DFT results

According to r2SCAN+rVV10, La2Zn5Al [Amm2] has a formation enthalpy of -0.4 eV atom⁻¹.